Simulation summary

a single Bi adatom at a B step (with a triangular microfacet) of Pt(111) by transition-state theory on PBEsol (remark: the same calculation in r2SCAN+rVV10 missed its lab check on barriers) → Γ_edge per path for hops along the step foot at 25 °C 94 s⁻¹, Γ_edge per path for hops along the step foot at 100 °C 9900 s⁻¹, Γ_edge per path for hops along the step foot at 250 °C 2e+06 s⁻¹, Γ_edge per path for hops along the step foot at 400 °C 3.8e+07 s⁻¹
amorphous Ga-Zn-O with Ga:Zn = 1:5, Zn atom (bonded to 4 O at 1.92 to 1.98 Å), melt-quench model no. 4, without defects by DFT-r2SCAN (remark: such values missed their lab check; a learned potential made the glass) → ⁶⁷Zn quadrupole coupling C_Q (eQV_zz/h) -8.5 MHz, asymmetry η_Q of the quadrupole coupling tensor 0.71
o-HfO2 (space group Pca21), Ti_Hf-H_i associate, charge -3, spin 1, about C1 symmetry, nucleus: H with 2 Hf at 1.96 to 1.97 Å and 2 O at 2.15 to 2.17 Å, part of the defect, 2.62 Å from the atom with the most spin by DFT-HSE06 (remark: the electron may be partly the host's own) → eigenvalue of A(¹H) closest to zero -5.37 MHz, middle principal ¹H HFC value by magnitude -5.68 MHz, largest-magnitude principal value of the ¹H hyperfine tensor 7.38 MHz
CN adsorbed on Al/Co-terminated CoAl(110) precovered with 6.6 Al(CH3) per nm², 0.91 nm² cell by optB88-vdW//rev-vdW-DF2 (remark: the same calculation in rev-vdW-DF2 missed its lab check on clean surfaces; the program warned about an electronic state) → formation energy (gas-phase references: CH4, NH3, H2) 2.29 eV, ΔE_ads relative to the clean surface (positive = weaker adsorption) 0.70 eV
F_O defect in a-In-Zn-O (In/Zn = 1/1), in place of an O atom that had two Zn neighbors at 1.87 and 1.95 Å and one In neighbor at 2.03 Å by HISS (remark: a learned potential made the glass; not checked against measurements; one site in one model) → Fermi level, counted upwards from the conduction band minimum, at which the ion takes two electrons and parts into a neutral O vacancy and a distant ion (charge +1) -0.02 eV
C-type Y2O3, Zr_Y-H_i associate, charge 0, C1 symmetry, local vibrational mode: the 2nd highest of 3 by DFT-r2SCAN → harmonic wavenumber 1110 cm⁻¹, harmonic wavenumber with deuterium substituted for the hydrogen atom of the defect 798 cm⁻¹
hydroxylated wurtzite ZnO(0001), with 5.6 bridging OH per nm², O atom (in HOZn; bonded to H and Zn, and to Zn of the surface) of the adsorbed product of the step O-ZnEt* + OH → O-Zn(OH)* + Et (earlier: ZnEt2 binds at O-H and loses Et as C2H6), coverage 0.92 per nm² by r²SCAN ΔSCF on r²SCAN+rVV10 geometries (remark: its lab check passed, but had no case like this; the slab has an unscreened polarization field; the slab's own field lowers the top's lines by roughly 0.2 eV against the substrate's; the product may have lower forms) → O 1s core ionization energy (relative to the vacuum level of the surface with no adsorbate, calibrated using one experimental peak) 534.80 eV, ΔE_B(O 1s) relative to the substrate line 1.52 eV, initial-state contribution to the substrate-referenced oxygen 1s binding-energy shift 0.34 eV
BF adsorbed on the Rh(100) surface by rev-vdW-DF2 (remark: this method missed its lab check) → formation energy (gas-phase references: BH3, HF, H2) -3.41 eV
Rh in place of one Si atom in the top plane of the Co/Si-terminated CoSi(100) surface by rev-vdW-DF2 (remark: this method missed its lab check on pure metals) → impurity segregation energy, E(this site) − E(same site type 4.4 Å deep) -0.43 eV
titanium silicate model compound SiF3-OTi(OH)3 undergoing Si–O cleavage by HF2⁻ in aqueous medium, 1 M etchant, 3 more waters treated explicitly, associative channel by PBE0-D3(BJ)/SMD//B3LYP-D4 (remark: this method missed its lab check; the change with temperature is unreliable; the metal has fewer neighbors than in many solids, so may react far more easily than its film; the metal may hold too few waters; forms with a further bridge, which can be much lower, were left out) → log10 of the pseudo-first-order Eyring rate constant per bond in s⁻¹ at 80 °C and 1 mol/L etchant 5.6
Ge at the Cu(111)/Ta2N(0001) coincidence interface (trigonal Ta2N, Ta-terminated), 0.72 nm² of interface per solute atom, surface cell ratio 13:9, relative rotation 13.9°, residual Ta2N strain -1.2% / -1.2% by DFT-r2SCAN (remark: not checked against measurements; an idealized interface, with no sites tried inside the Ta2N; the conductor would break within itself first) → surface segregation energy E_seg^surf relative to substitution in bulk Cu, solute on the Ta2N fracture surface (negative if bound) -0.98 eV
Si0.5Ge0.5(100)-(2×1), with one H on each dimer atom, then modified (H replaced by Cl: 3.3 per nm²), recoil ejection of SiCl from the surface, kick along the outward normal to the group SiCl as a whole, which has 3 Si-Ge bonds to the surface and whose Si lies 1.93 Å below the highest atom, 1.22 nm² cell at 0 K by PBEsol on r²SCAN geometries (remark: not checked against measurements) → frozen-geometry removal energy E_rem of neutral SiCl 5.80 eV